## (101) surface of α-cristobalite SiO2 with a single-silanol density of 4.9 nm⁻², Cl atom (in CH3Cl3Ta; bonded to Ta; accepting an H bond from O; one of 3 alike) of the adsorbed product of the step O-TaCl4* + AlMe3 → O-TaMeCl3* + AlMe2Cl (earlier: TaCl5 binds at O-H and loses Cl as HCl), coverage 0.61 per nm²
r2SCAN on r2SCAN+rVV10 geometries results
remark: the product may have lower forms
Bader charge of Cl (ground state): -0.57 e
Bader charge of Cl (with the core hole, counting its charge): 0.08 e
adsorbate's gain of Bader electrons with the core hole (which overstates the charge transfer): 0.14
range of the initial-state Cl 2p3/2 shifts over the like atoms (highest less lowest): 0.25 eV

## polar orthorhombic (Pca21) Hf0.5Zr0.5O2 with Yb on 6.25% of the cation sites and compensating vacancies on 1.56% of the O sites, stress-free, one quasi-random Hf15Zr15Yb2O63 cell
DFT-PBEsol results
remark: not checked against measurements
Hill bulk modulus: 210 GPa
Hill shear modulus: 100 GPa

## gas-phase ion-pair formation e⁻ + AlH(NMe2)2 → AlH(NMe2)⁺ + NMe2⁻ + e⁻
B2GP-PLYP-D3(BJ)//ωB97X-D3(BJ) results
remark: not checked against measurements
thermochemical threshold energy at 0 K: 10.05 eV

## InGaZnO4 (IGZO) (space group P2/m), vacancy on the oxygen sublattice adjacent to a tin dopant on a gallium site, with its cations ordered, on the O site with 2 Ga + 2 Zn neighbours at a mean 1.99 Å, net spin 0 μB at charge +3 and 1 μB at charge +2, in a metastable form at charge +3
DFT-HSE06 results
remark: one charge is never the lowest (negative U); the pair isn't bound at some charges
mass-weighted displacement ΔQ between the charge states (+3/+2): 5.39 amu^½ Å
largest displacement of an atom between the charge states (+3/+2): 0.40 Å

## In-Zn-O in the amorphous phase (In:Zn at. ratio 1:1), Zn atom (bonded to 5 O; to 4 O without the defect; 3.91 Å from the defect) at an O vacancy (charge 0; the missing O was bonded to 2 In and 1 Zn; nearest metals In at 1.7 Å, Zn at 1.7 Å, In at 1.8 Å, Zn at 3.4 Å and Zn at 3.5 Å)
DFT-r2SCAN results
remark: such values missed their lab check; a learned potential made the glass
quadrupole coupling C_Q of ⁶⁷Zn: -33.4 MHz
field-gradient asymmetry η: 0.54

## substitutional In at the Nb site 1.2 Å below the Si-terminated NbSi2(10-12) surface, In relaxes off the site
rev-vdW-DF2 results
remark: this method missed its lab check on pure metals
substitution energy (In taken from gaseous InH3 minus 3/2 H2, Nb returned to solid Nb): -0.73 eV
segregation energy (from the like site 4.1 Å deep, negative if this site is favored): -2.80 eV

## *SiCl3N(CH3)2 → *SiCl2N(CH3)2 + *Cl on CoSi2(111) (Si-terminated)
harmonic transition-state theory on RPBE//rev-vdW-DF2 results
log10 of the backward rate constant in s⁻¹ (300 °C, per site at unit coverages): -3.7
log10 of the reaction probability per collision from the gas (300 °C): -21.4

## anatase TiO2 with 1 La for Ti and 1 Ta for Ti in 8 formula units, lowest arrangement found, stress-free, space group P1, the ideal anatase cell's axes a ≤ b, single domain at 0 K and fixed strain
DFT-PBEsol results
remark: the same calculation in r2SCAN+rVV10 missed its lab check; the cell is polar, so this may be a frozen ferroelectric's response
permittivity between fields of ±1 MV/cm (along a): 50.8
polarization induced by 1 MV/cm (along a, in the stiffer sense): 4.39 μC/cm²
energy density stored at 1 MV/cm (along a, in the stiffer sense): 2.16 J/cm³
polarization induced by 1 MV/cm (along a, in the softer sense): 4.43 μC/cm²
energy density stored at 1 MV/cm (along a, in the softer sense): 2.21 J/cm³

## tetragonal lead titanate (space group P4mm), tin dopant on a titanium site
DFT-HSE06 results
distance from the Sn atom to its nearest neighbour, O (charge 0): 1.96 Å
displacement of the Sn atom from the lattice site (charge 0): 0.04 Å

## NH2/NH-terminated a-Si3N4 (4.3 NH2 nm⁻², 4.3 NH nm⁻²), C atom (in C9H10O2Ru; bonded to H, 2 C and Ru; one of 5 alike) of reacted RuCpEt(CO)2 (inserted into a surface Si-N bond), coverage 0.86 per nm²
r2SCAN+rVV10 results
remark: one small patch, and a learned potential made the glass; the surface is metastable, as it has a lower form; other products may be lower
bond length C-H: 1.08 Å
shortest bond length C-C: 1.42 Å
longest bond length C-C: 1.43 Å
bond length C-Ru: 2.29 Å
height above the adsorbate-free surface's top heavy atom: 2.3 Å

## P_Si substitutional defect at the (011) twin boundary in C54-type TiSi2, one solute atom per 1.13 nm², with a the shortest axis and c the longest
DFT-r2SCAN results
remark: not checked against measurements; the fracture surfaces are metastable
Rice-Wang change in the work of separation per solute atom (negative if embrittling) (solute left where the cleavage finds it): -0.49 eV
change in the work of separation per area (solute left where the cleavage finds it): -0.07 J/m²
free-surface segregation energy from a substitutional site in bulk TiSi2 (negative if bound) (solute left where the cleavage finds it): -0.46 eV

## H-terminated Si(100)-(2×1) (one H per dimer atom), band of the bend of CH bonded to two C and Ru (mixed with the C-C stretch of CH bonded to two C and Ru; the 4th highest in wavenumber of 6 such; 2 modes per cell) at the reacting site after the step Si-H* + RuCp2 → Si-Ru(C5H5)* + CpH, 1.2 nm² cell
DFT-PBEsol results
remark: not checked against measurements; the product may have lower forms
infrared intensity (per cell, field normal to the surface): 2.8 km/mol

## SiO2 on Si0.75Ge0.25(110) biaxially strained to the Si lattice constant, Ge atom (bonded to 3 Si at 2.42 to 2.69 Å and 1 Ge at 2.48 Å; 2.0 Å from the defect's centre; 6.2 Å into the Si0.75Ge0.25 from the interface) at a Si vacancy (charge -1; spin moment 1 μB; 4.5 Å into the Si0.75Ge0.25 from the interface) in a stack
PBEsol ΔSCF on HSE06 geometries results
remark: atoms' shifts narrowly missed their lab check; one small model of the interface; the mean of any spin-split line
core-level Ge 2p binding-energy shift (relative to the mean line inside the Si0.75Ge0.25 without the defect): -0.28 eV

## gaseous MgCl(NEt2)
PBE0-D3(BJ) results
dipole moment: 2.68 D
HOMO energy: -5.73 eV
calculated HOMO-LUMO gap: 4.76 eV
zero-point energy: 363.7 kJ/mol
standard entropy at 298 K: 410 J/(mol K)
harmonic wavenumber of the strongest infrared band: 2940 cm-1

## gaseous CH2FCHF, name: 1,2-difluoroethyl radical
ωB97X-D3(BJ) results
zero-point energy: 1.289 eV
lowest harmonic wavenumber: 137 cm-1
highest harmonic wavenumber: 3227 cm-1

## bare Ir(111), F atom (bonded to S; F-S 1.67 Å; one of 2 alike) of intact adsorbed SF4, coverage 0.98 per nm²
r2SCAN ΔSCF on r2SCAN+rVV10 geometries results
remark: its lab check passed, but had no case like this; at best metastable, as a reacted form is lower
core-level F 1s binding energy (from the Fermi level, calibrated to one measured line): 684.75 eV

## H–Ta pair (neutral atoms, isolated), lowest electronic state found, relative to the separate atoms
scalar-relativistic Hartree-Fock results
remark: not checked against measurements
interaction energy (0.07 Å apart): 7998.0 eV
interaction energy (0.1 Å apart): 4559.2 eV
interaction energy (0.125 Å apart): 3126.9 eV
interaction energy (0.15 Å apart): 2246.1 eV
interaction energy (0.2 Å apart): 1252.6 eV
interaction energy (0.25 Å apart): 757.1 eV

## clean ruthenium (0001) surface, reaction RuCp2 → C10H9Ru* + H* (by C-H scission; RuCp2 = bis(cyclopentadienyl)ruthenium) at a full inhibitor layer of 3-hexyne (bound by hexyne → C6H9* + ½ H2; 3.2 per nm²), 1.57 nm² cell
rev-vdW-DF2//r2SCAN+rVV10 results
remark: not checked against measurements; a higher saddle may lie on the way; the inhibitors move aside, over an unknown barrier
transition-state energy (relative to the separated reactants): 2.53 eV
activation barrier (from the adsorbed state): 3.10 eV
shift of the transition-state energy by the inhibitor (inhibited less uninhibited surface, each at its best site): 4.25 eV

## gas-phase dissociative electron attachment e⁻ + Hf(SiMe3)(OMe)3 → Hf(OMe)3⁻ + SiMe3
ωB97M-V//ωB97X-D3(BJ) results
remark: not checked against measurements
thermochemical threshold energy at 0 K: 2.54 eV

## CH3OH(ads) → CH3(ads) + OH(ads) on F-covered Mo(110), initial F coverage 10.7 atoms nm⁻², 1.12 nm² cell
RPBE//rev-vdW-DF2 results
remark: the layer rearranges into a lower form than its reference; the layer has a lower arrangement that the search missed; counts from the reactant's rearranged layer; the top may be too high, as its layer is in a higher form than the reactant's
activation barrier from the adsorbed reactant: 1.26 eV

## OH-terminated amorphous TiO2 (4.1 OH nm⁻²), reaction O-H* + MoO2(acac)2 → O-MoO(OH)(acac)2* (MoO2(acac)2 = bis(acetylacetonato)dioxomolybdenum), 1.46 nm² cell
HSE06-D3(BJ)//r2SCAN+rVV10 results
remark: r2SCAN+rVV10 missed its lab check on barriers; a higher saddle may lie on the way; a lower path may exist; a lower, reacted state exists; one patch of a glass that a learned potential made
activation barrier (from the adsorbed state): 1.38 eV

## TiCl3* on Si-terminated TiSi(210) (cell axes b < c < a)
r2SCAN+rVV10//rev-vdW-DF2 results
remark: the same calculation in rev-vdW-DF2 missed its lab check
adsorption energy (negative if bound): -3.13 eV
formation energy (against Ti(s), HCl(g) and H2(g)): -6.17 eV

## gaseous Li(O2CH), name: (formato)lithium
ωB97X-D3(BJ) results
Hirshfeld charge on the Li atom: 0.60 e
Hirshfeld charge on the formato ligand: -0.60 e

## the gas-phase reaction CH2F2 → CHF + HF
optB88-vdW//PBE0-D3(BJ) results
remark: not checked against measurements
reaction enthalpy at 298 K: 333.2 kJ/mol